Calculated properties

formula, case, method, remark, result
aluminum nitride AlN, "N-site O paired with a N vacancy, charge -1, spin 1/2, about Cs symmetry, nucleus: Al with 4 N at 1.86 to 1.90 Å, 5.2 Å from the atom with the most spin, mean of 2 alike", DD-PBE0 on HSE06 geometries, the isotropic part lacks core polarization, ²⁷Al isotropic hyperfine coupling constant 25.8 MHz; ²⁷Al anisotropic hyperfine constant b (A∥ = a + 2b) 1.65 MHz
the gas-phase dissociation C2H3 → C2H2 + H, parent molecule: vinyl radical, r²SCAN-D4//ωB97X-D3(BJ), not checked against measurements, bond dissociation energy D_0 1.81 eV
amorphous In-Ga-Zn oxide (In:Ga:Zn = 4:2:3), "Zn atom (bonded to 4 O; 3.27 Å from the defect) at interstitial H (charge -1; as H on metal; nearest metals Zn at 1.8 Å, In at 1.9 Å, Zn at 3.0 Å, Zn at 3.1 Å and In at 3.2 Å)", r2SCAN, such values missed their lab check; a learned potential made the glass; usually not the lowest form at this charge, zinc-67 quadrupolar coupling C_Q -14.6 MHz; quadrupole asymmetry parameter η 0.28
free-standing (101) slab of polar orthorhombic (Pca21) Hf₀.₅Zr₀.₅O₂ with 16 cation layers, "polar axis along c, alternating Hf and Zr planes, clean surfaces", LDA on r²SCAN+rVV10 geometries, "not checked against measurements; unsure, as the film's gap is nearly or fully closed in r2SCAN+rVV10; it may have no barrier to the lower form; only metastable", vacuum level of the positively polarized surface relative to the negatively polarized surface -4.26 eV